| Crystal | Space group | System | experiment | Method | Remark | Result |
|---|---|---|---|---|---|---|
| OsIn3 | P42/mnm, no. 136 | (111) surface plane | - | r2SCAN+rVV10 | - | surface energy per unit area 1.29 J m⁻² |
| Mg3MnO4 | R-3m, no. 166 | - | - | r2SCAN+U | - | average volume per atom 9.7 Å3/atom |
| YTi4N6 | Cmcm, no. 63 | - | - | DFT (r2SCAN) | - | bulk modulus K 238 GPa |
| La2Pd2O7 | Fd-3m, no. 227 | - | - | DFT (r2SCAN) | - | electronic contribution to the dielectric constant from r2SCAN 8.70 |
| Nb2NiSe5 | Cmcm | - | - | r2SCAN+rVV10 | - | density 6.02 g/cm3; E_compound − E_competing phases 20 meV/atom; E_coh 4.84 eV/atom; density of states at the Fermi level 0.20 per eV per atom |
| LiLaSb2 | P4/nmm, no. 129 | - | - | DFT (r2SCAN) | - | magnetic moment per atom 0.00 μ_B/atom |
| scheelite-type AgTcO4 | - | - | - | DFT (r2SCAN) | - | density 5.52 g/cm3; E_compound − E_competing phases -154 meV/atom; E_coh 4.64 eV/atom |
| Mg5Te4Se | I-4 | - | - | r2SCAN+rVV10 | - | bulk modulus K 41 GPa |
| AlB2-type ZrB2 | P6/mmm, no. 191 | (10-11) surface plane | - | RPBE | - | H adsorption energy (RPBE) -0.96 eV |
| ScNbP | Pnma, no. 62 | (101) surface plane | - | DFT (LDA) | - | E_vac − EF 3.78 eV |
| ZrTa3C4 | I4/mmm, no. 139 | dilute-limit P incorporation | - | DFT (r2SCAN) | - | ΔH_sol(P on C site) 1.18 eV; solution energy of P on the C site at saturation 2.44 eV; misfit volume of substitutional phosphorus on the carbon sublattice 10.6 Å^3 |
| Li2TiF6 | P42/mnm | - | - | hybrid DFT (HSE06) | - | theoretical minimum vertical gap between the valence and conduction bands 6.90 eV; density 3.01 g/cm3; E_compound − E_competing phases -33 meV/atom |
| PrPd2Al | Pnma, no. 62 | (001) surface plane | - | RPA, on RPBE's structures | - | adsorption energy ΔE_ads of H at the random-phase approximation (RPA) level -0.41 eV |
| Ta11Ga4 | P2/m, no. 10 | (10-1) surface plane | - | DFT (r2SCAN) | on the Ta3Ga side of (10−1), next to Ta | r2SCAN dissociative adsorption energy of H2 (adjacent fragments) -1.84 eV |
| FeAlO3 | R-3, no. 148 | - | FeAlO3 (orthorhombic, Pna21): saturation moment per atom = 0.08 μB (powder, approximate, spontaneous magnetization per Fe) | r2SCAN+U | - | maximum atomic magnetic moment μ_max 3.95 μB; saturation magnetic polarisation Js 0.00 T; lowest energy among non-FM spin configurations, referenced to FM -13 meV per magnetic atom |
| GaGeTe | P-3m1 | - | - | HSE06+D3 | - | ΔEf -0.24 eV/atom |